According to r2SCAN meta-GGA, tetragonal TaSiC2 in P-4m2 has a formation energy of 0.11 eV per atom.